First-principles data

Formula; Symmetry; Functional; N(E) within ~0.4 eV of E_F [states/eV per atom]
P3S2TeY6; C2/m, #12; HSE06 hybrid DFT; 0.287